gaseous IrBr(CO)2, name: bromodicarbonyliridium | binary-encounter-Bethe (BEB) theory on G0W0 levels//ωB97X-D3(BJ) (remark: not checked against measurements) | electron-impact ionization rate coefficient (Maxwellian electrons, kT = 2 eV): 5.1e-16 m³/s | electron-impact ionization rate coefficient (Maxwellian electrons, kT = 3 eV): 3.9e-15 m³/s | electron-impact ionization rate coefficient (Maxwellian electrons, kT = 5 eV): 2.3e-14 m³/s | electron-impact ionization rate coefficient (Maxwellian electrons, kT = 10 eV): 1.1e-13 m³/s
reactant complex (RC) for the ligand-exchange reaction Co(CH2CHCH2)(CO)3 + Al(C2H5)3 → Co(C2H5)(CO)3 + Al(CH2CHCH2)(C2H5)2 in the gas phase, S = 0 | ωB97X-D3(BJ) | entropy at 298 K and 1 bar relative to the separated reactants: -208.3 J/(mol K) | Co-Al distance (additional bond between the two reactants): 2.86 Å | Co-Al Mayer bond order (additional bond between the two reactants): 0.20 | total Hirshfeld charge on the first reactant's atoms: 0.28 e
WN [Pm-3m], In migration by the interstitial mechanism | RPBE on r2SCAN geometries (remark: not checked against measurements) | migration barrier (in all three dimensions): 5.28 eV | solution energy at the highest saddle (against bulk In): 9.90 eV
C impurity at the Σ5 (210)[001] symmetric tilt grain boundary in face-centered cubic Au, solute coverage of one atom per 0.76 nm² | r²SCAN (remark: not checked against measurements) | free-surface segregation energy from an interstitial site in bulk Au (negative if bound) (solute left where the cleavage finds it): -0.99 eV
α-quartz SiO2, Mg–P complex (Mg_Si–P_Si), total spin moment of 1 μB in the +2 charge state and 0 μB in the +1 charge state | HSE06 (remark: it has rearranged away from the named sites; such barriers missed their lab check, and real ones can be far lower) | classical capture barrier from the configuration-coordinate curves (hole capture at charge +1): 0.13 eV | Marcus capture barrier (hole capture at charge +1): 0.13 eV
polar orthorhombic Hf0.5Zr0.5O2 (space group 29) with cation-site Sr at 3.12% and compensating O vacancies on 1.56% of the O sublattice, (111)-oriented film at -2% biaxial strain, single Zr16Hf15SrO63 special quasirandom structure, lowest unconstrained polarization-switching path found for 32 formula units | r²SCAN (remark: not checked against measurements) | switching barrier: 29.2 meV per formula unit
the gas-phase dissociation AlMe2(PH3)⁻ (in loosely held pieces) → AlMe2⁻ + PH3 | ωB97M-V//ωB97X-D3(BJ) (remark: not checked against measurements) | dissociation energy at 0 K: 0.12 eV
clean Ge(100)-p(2×2) (buckled dimers) + 1.6 HBr/nm², recoil ejection of Br from the surface, outermost Br atom with 1 Br-Ge bond to the surface, recoil along the outward surface normal, 1.28 nm² cell, 0 K | r2SCAN molecular dynamics (remark: not checked against measurements) | outward kinetic energy left to the Br once it has escaped (estimated after a recoil of 3.871 eV): 0.10 eV | outward kinetic energy left to the Br once it has escaped (estimated after a recoil of 4.907 eV): 1.31 eV
the reaction HCOOH* → COOH* + H* on Ru(10-15) precovered with 1.8 PhEt per nm², 1.69 nm² cell, PhEt: ethylbenzene | optB88-vdW//rev-vdW-DF2 (remark: the same calculation in rev-vdW-DF2 missed its lab check on clean surfaces' barriers; the clean surface was searched harder than the layer; the saddle is mainly another motion than the bond's breaking; the clean surface's cell may differ in width; the clean surface's value is doubtful) | energy of the transition state less that on the clean surface, both relative to the gas: 0.00 eV
P substituting for C, plus added H, near the SiO2/4H-SiC(11-20) interface, 4H-SiC side, 2.1 Å from interface no. 1 | HSE06 (remark: one site in one model) | net spin moment (charge state +2): 0.00 μB
4H-SiC [P63mc], Al–C complex (Al_Si–C_i), lowest-energy configuration for each charge state | r²SCAN (remark: not checked against measurements) | transition level above valence band (0/-1): 1.62 eV | pressure coefficient of the transition level's height above the valence band (0/-1): 2 meV/GPa | pressure coefficient of the transition level's depth below the conduction band (0/-1): 0 meV/GPa
RuSi [Pm-3m], in tension along [210], other stresses relaxed | r²SCAN | Young's modulus (at small strain): 294 GPa
Si3H8 adsorbed on Ni/Si-terminated NiSi(111) precovered with 1.9 Me-amd per nm², 1.54 nm² cell, Me-amd: N,N'-dimethylacetamidinate | rev-vdW-DF2 (remark: the layer rearranges into a higher form than its reference, and a lower one may exist; an adsorbed state may be short-lived; it may split as it lands; the search may have missed a lower arrangement of the layer) | net Bader charge on the adsorbate: -0.13 e | work function change on adsorption: -0.17 eV | highest harmonic wavenumber of the adsorbate: 2176 cm-1
non-crystalline In–Ga–Zn oxide with [In]:[Ga]:[Zn] = 1:3:2, Zn atom (bonded to 4 O; 3.86 Å from the defect) at an O vacancy holding one H (charge -1; as H on metal; the missing O was bonded to 2 Ga and 1 Zn; nearest metals Ga at 1.5 Å, Ga at 1.6 Å, Zn at 2.0 Å, Ga at 3.5 Å and Zn at 3.5 Å) | r²SCAN (remark: not checked against measurements; a learned potential made the glass; metals trap two of the electrons, and in HSE06 such forms are almost never as stable as charge +1; without the cell's charged background, about 0.2 eV higher per unit of positive charge; with the core hole its sign may differ) | initial-state Zn 1s binding-energy shift (relative to its element's mean in the defect-free film): 0.12 eV | initial-state Zn 1s binding-energy shift (relative to the same atom without the defect): -0.07 eV
the reaction Si2H6* → SiH3SiH2* + H* on Si-terminated tetragonal WSi2(112) precovered with 9.6 CO per nm², 1.24 nm² cell | harmonic transition-state theory on optB88-vdW//rev-vdW-DF2 (remark: the same calculation in rev-vdW-DF2 missed its lab check on clean surfaces' barriers; the layer has a lower arrangement that the search missed; the surface itself rearranges; counts from the reactant's rearranged layer; the search may have missed a lower arrangement of the layer; may include a further rebuilding of the surface; the layer is metastable) | log10 of the reaction probability per collision from the gas (300 °C, if the layer doesn't block it): -15.9
short-circuited CoSi2(111)/Zn0.67Mg0.33O(0001)/CoSi2(111) capacitor with a wurtzite film and Si-terminated electrodes, 8 cation planes thick, ordered alloy with zigzag chains of the rarer cation, fluorite-type CoSi2 strained to fit the film, single domain | PBEsol on r2SCAN+rVV10 geometries (remark: not checked against measurements; an electrode reconstructed; an interface reacted; a band edge is near the Fermi level in r2SCAN+rVV10, so carriers may spill into the film) | out-of-plane electric field in the film (negative if it opposes the polarization): 1.7 MV/cm